DFT results

Ag2Pd2O7 [Fd-3m, No. 227] | DFT-PBEsol | density 7.34 g/cm³ | energy above competing phases 65 meV/atom | states at Fermi level 0.56 per eV per atom
Lu3CuGeS7 [P63, No. 173] | DFT-r2SCAN | density 6.17 g/cm³ | energy above competing phases 31 meV/atom | cohesive energy 5.01 eV/atom
Fe2CoGa [F-43m, No. 216] | DFT-r2SCAN | density 8.49 g/cm³ | energy above competing phases 69 meV/atom | cohesive energy 4.34 eV/atom | states at Fermi level 0.69 per eV per atom
TaNbC [Pmc21] | DFT-r2SCAN | density 11.36 g/cm³ | energy above competing phases 13 meV/atom | cohesive energy 7.98 eV/atom | states at Fermi level 0.19 per eV per atom
LiLu2CuSe4 [R3m, No. 160] | r²SCAN+rVV10 | density 6.95 g/cm³ | energy above competing phases 15 meV/atom | cohesive energy 4.83 eV/atom
ZnBe3Te4 [I-42m, No. 121] | DFT-r2SCAN | density 5.21 g/cm³ | energy above competing phases 10 meV/atom | cohesive energy 3.22 eV/atom
CuZrTaS5 [Cmc21, No. 36] | DFT-r2SCAN | density 4.57 g/cm³ | energy above competing phases 41 meV/atom | cohesive energy 5.24 eV/atom
Na3SbO [P-1, No. 2] | DFT-r2SCAN | density 3.02 g/cm³ | energy above competing phases 54 meV/atom | cohesive energy 2.77 eV/atom
LaNi2As2 [I4/mmm] | DFT-r2SCAN | density 7.78 g/cm³ | cohesive energy 4.69 eV/atom | states at Fermi level 0.50 per eV per atom
PdGe11O24 [C2/c] | r²SCANh | density 6.51 g/cm³
TbThPd [P42/mcm, No. 132] | DFT-r2SCAN | density 10.69 g/cm³ | energy above competing phases 97 meV/atom | states at Fermi level 1.00 per eV per atom
Bi2MgO4 [P42/mbc, No. 135] | DFT-r2SCAN | density 7.43 g/cm³ | energy above competing phases 10 meV/atom | cohesive energy 4.28 eV/atom